DFT results

PBEsol+D3(BJ) run on In2GaPAs2 (space group Cm) (remark: doubtful: the gap is so narrow that the bands may be crossed or inverted) finished: theoretical band gap E_g = 0.14 eV
PBEsol+SOC run on monoclinic Ge2SeTe (space group Cm), +3.6% shear, axes [100] and [010] (remark: doubtful: a label or description may not fit the structure that was computed) finished: theoretical band gap E_g = 0.17 eV